Compound & Symmetry & Theory & Result \\
\hline
Ni6IrZn5 & Immm & r²SCAN & Ni–Zn nearest-neighbor distance 2.48 Å; Ni–Ir nearest-neighbor distance 2.54 Å \\
Ti$_2$SbSe$_6$ & C2/m, no. 12 & r2SCAN+rVV10 & Ti–Se nearest-neighbor distance 2.51 Å; Sb–Se nearest-neighbor distance 2.71 Å \\
GaMnBrCl$_4$ & C2/m, no. 12 & r2SCAN+U+rVV10 & Ga–Cl nearest-neighbor distance 2.12 Å; Mn–Cl nearest-neighbor distance 2.47 Å; Mn–Br nearest-neighbor distance 2.51 Å \\
Sn$_4$Sb$_3$Se & Cmmm, no. 65 & r2SCAN+rVV10 & Sn–Se nearest-neighbor distance 3.02 Å; Sn–Sb nearest-neighbor distance 3.03 Å \\
Hf2Ni3Au & P4mm & r²SCAN & Hf–Ni nearest-neighbor distance 2.58 Å; nearest-neighbour spacing d(Ni–Ni) 2.63 Å; Ni–Au nearest-neighbor distance 2.77 Å \\
Ba-In-Sn compound BaIn$_4$Sn$_2$ & Cmmm, no. 65 & r²SCAN & nearest-neighbour spacing d(Sn–Sn) 2.90 Å; In–Sn nearest-neighbor distance 3.08 Å; Ba–Sn nearest-neighbor distance 3.85 Å \\
U-Cu-Ag compound UCu$_4$Ag & F$\bar{4}$3m, no. 216 & r²SCAN & nearest-neighbour spacing d(Cu–Cu) 2.50 Å; Cu–Ag nearest-neighbor distance 2.96 Å; U–Cu nearest-neighbor distance 2.96 Å \\
copper antimony disulphide (CuSbS$_2$) & Pnma, no. 62 & r2SCAN+rVV10 & Cu–S nearest-neighbor distance 2.25 Å; Sb–S nearest-neighbor distance 2.57 Å \\
Ba-Rh-Sn compound BaRh$_2$Sn & Pmmn, no. 59 & r²SCAN & Rh–Sn nearest-neighbor distance 2.65 Å; Ba–Rh nearest-neighbor distance 3.31 Å \\
SrLa2GeN4 & Cmcm & r²SCAN & Ge–N nearest-neighbor distance 1.83 Å; La–N nearest-neighbor distance 2.46 Å; Sr–N nearest-neighbor distance 2.90 Å \\
Fe-Rh-Pt compound FeRhPt & Cmcm, no. 63 & r²SCAN & Fe–Pt nearest-neighbor distance 2.63 Å; Fe–Rh nearest-neighbor distance 2.65 Å \\
Y4Pt3 & R-3 & r²SCAN & Y–Pt nearest-neighbor distance 2.82 Å \\